{"compound": "Ta2Nb2In", "space_group": "C2/m", "method": "r²SCAN", "Bader volume averaged over Ta sites [Å^3]": 18.4, "Bader volume averaged over Nb sites [Å^3]": 18.0, "Bader volume averaged over In sites [Å^3]": 21.1}
{"compound": "Ba3SeS2", "space_group": "C2/c", "method": "r2SCAN+rVV10", "Bader volume averaged over Ba sites [Å^3]": 28.0, "Bader volume averaged over Se sites [Å^3]": 42.1, "Bader volume averaged over S sites [Å^3]": 38.2}
{"compound": "Rb2CoBr2F2", "space_group": "C2/m", "method": "r2SCAN+U+rVV10", "Bader volume averaged over Rb sites [Å^3]": 26.3, "Bader volume averaged over Co sites [Å^3]": 11.2, "Bader volume averaged over Br sites [Å^3]": 37.1, "Bader volume averaged over F sites [Å^3]": 15.5}
{"compound": "AgGeSbO5", "space_group": "C2/c", "method": "r²SCAN", "Bader volume averaged over Ag sites [Å^3]": 18.0, "Bader volume averaged over Ge sites [Å^3]": 7.7, "Bader volume averaged over Sb sites [Å^3]": 8.7, "Bader volume averaged over O sites [Å^3]": 13.5}
{"compound": "C7H10N2O2", "space_group": "P-1", "method": "r2SCAN+rVV10", "Bader volume averaged over C sites [Å^3]": 7.0, "Bader volume averaged over H sites [Å^3]": 5.7, "Bader volume averaged over O sites [Å^3]": 17.5, "Bader volume averaged over N sites [Å^3]": 13.4}
{"compound": "La2CuAu3", "space_group": "Pmm2", "method": "r²SCAN", "Bader volume averaged over La sites [Å^3]": 21.9, "Bader volume averaged over Cu sites [Å^3]": 18.2, "Bader volume averaged over Au sites [Å^3]": 26.4}
{"compound": "Ni3Pd2V2", "space_group": "C2/m", "method": "r²SCAN", "Bader volume averaged over V sites [Å^3]": 9.7, "Bader volume averaged over Ni sites [Å^3]": 12.0, "Bader volume averaged over Pd sites [Å^3]": 15.7}
{"compound": "F12K4Mn3", "space_group": "I4_1/amd", "method": "r2SCAN+U", "Bader volume averaged over K sites [Å^3]": 19.1, "Bader volume averaged over Mn sites [Å^3]": 8.1, "Bader volume averaged over F sites [Å^3]": 15.2}